Computed values

Calculations on TiCo5Al4 [P4/mmm] with r2SCAN yield a net magnetic moment μ of 0.17 μB/atom.